Computed values

r2SCAN predicts that La2NiGeO6 in R-3 has a volume per atom of 11.7 Å³ per atom.